Computed values

[LDA] cubic Ti4Ni3PtGe4 (space group P-43m): volume = 14.9 Å³ per atom
[r2SCAN] tetragonal Ba2CuO4 (space group I4/mmm): volume = 14.8 Å³ per atom
[PBEsol] cubic Fe2Ni (space group Fd-3m): volume = 11.2 Å³ per atom
[r2SCAN+D3(BJ)-ATM] Rb3K3Te2SSe3 (space group R3): volume = 38.4 Å³ per atom
[PET-OMat-S (machine-learned potential)] monoclinic CdN6 (space group C2): volume = 16.2 Å³ per atom
[vdW-DF-cx] rhombohedral ZrNb2C2 (space group R-3m): volume = 13.5 Å³ per atom
[r2SCAN] Ta3NbCo2 (space group Fmm2): volume = 15.3 Å³ per atom
[PET-OMAD-S (machine-learned potential)] RbBeP (space group P63/mmc): volume = 21.7 Å³ per atom